Simulation summary

Task: estimate the B2GP-PLYP-D3(BJ)//ωB97X-D3(BJ) result for gaseous GeMe3(NEtMe) (name: (ethylmethylamino)trimethylgermane) (remark: not checked against measurements).
Answer: vertical ionisation energy (VIE) 7.64 eV and adiabatic ionization energy (AIE) 7.12 eV

Task: estimate the ωB97M-V//ωB97X-D3(BJ) result for gaseous PCl2(NCO) (name: dichloro(isocyanato)phosphine) (remark: not checked against measurements).
Answer: vertical ionisation energy (VIE) 10.18 eV, adiabatic ionization energy (AIE) 9.53 eV, adiabatic electron affinity (AEA) 1.38 eV and anion vertical electron detachment energy (VEDE) 3.63 eV

Task: estimate the B2GP-PLYP-D3(BJ)//ωB97X-D3(BJ) result for gaseous InH3(SMe2) (name: (dimethyl sulfide)trihydridoindium) (remark: not checked against measurements).
Answer: vertical ionisation energy (VIE) 9.49 eV, adiabatic EA with the anion optimized to a complex of weakly interacting fragments 0.29 eV and VDE of the anion (dissociated into weakly bound fragments) 3.75 eV

Q: What does r2SCAN-D4//ωB97X-D3(BJ) give for gaseous pyrazole (remark: this method's mean absolute error is over its lab check's limit)?
A: The vertical ionisation energy (VIE) is 9.40 eV.

Task: estimate the PBE0-D3(BJ)//ωB97X-D3(BJ) result for gaseous Si(OH)(OEt)3 (name: triethoxy(hydroxy)silane) (remark: not checked against measurements).
Answer: vertical ionisation energy (VIE) 9.66 eV and adiabatic ionization energy (AIE) 9.19 eV

Task: estimate the PBE0-D3(BJ)//ωB97X-D3(BJ) result for gaseous TiCpF (name: (cyclopentadienyl)fluorotitanium) (remark: not checked against measurements).
Answer: vertical ionisation energy (VIE) 6.56 eV, adiabatic ionization energy (AIE) 6.41 eV and electron affinity (vertical) 0.44 eV

Task: estimate the B2GP-PLYP-D3(BJ)//ωB97X-D3(BJ) result for gaseous SiCl(OH) (name: chloro(hydroxo)silicon) (remark: not checked against measurements).
Answer: vertical ionisation energy (VIE) 10.02 eV, adiabatic ionization energy (AIE) 9.31 eV, electron affinity (vertical) 0.12 eV, adiabatic electron affinity (AEA) 0.40 eV and anion vertical electron detachment energy (VEDE) 0.66 eV

Task: estimate the ωB97M-V//ωB97X-D3(BJ) result for gaseous Mo(iPrCp)H2 (name: dihydrido(isopropylcyclopentadienyl)molybdenum) (remark: not checked against measurements).
Answer: vertical ionisation energy (VIE) 7.57 eV, adiabatic ionization potential with rearrangement of the cation 6.33 eV and electron affinity (vertical) 0.72 eV

Task: estimate the PBE0-D3(BJ)//ωB97X-D3(BJ) result for gaseous NiCl (name: nickel monochloride) (remark: not checked against measurements; not a one-electron transition, so may not be a spectrum's first strong band).
Answer: vertical ionisation energy (VIE) 9.09 eV and electron affinity (vertical) 1.41 eV

Q: What does B2GP-PLYP-D3(BJ)//ωB97X-D3(BJ) give for gaseous SbCl2(OEt) (name: dichloro(ethoxo)antimony) (remark: not checked against measurements)?
A: The vertical ionisation energy (VIE) is 10.38 eV, the adiabatic electron affinity (AEA) is 1.44 eV and the anion vertical electron detachment energy (VEDE) is 3.17 eV.

Task: estimate the B2GP-PLYP-D3(BJ)//ωB97X-D3(BJ) result for gaseous Ir(dmae) (name: (2-dimethylaminoethoxo)iridium) (remark: not checked against measurements).
Answer: vertical ionisation energy (VIE) 6.29 eV, adiabatic ionization energy (AIE) 6.12 eV and electron affinity (vertical) 0.14 eV

Task: estimate the ωB97M-V//ωB97X-D3(BJ) result for gaseous IrCp(CO)(py) (name: carbonyl(cyclopentadienyl)(pyridine)iridium) (remark: not checked against measurements).
Answer: vertical ionisation energy (VIE) 6.00 eV, adiabatic ionization energy (AIE) 5.82 eV, electron affinity (vertical) 0.13 eV, adiabatic electron affinity (AEA) 0.48 eV and anion vertical electron detachment energy (VEDE) 0.57 eV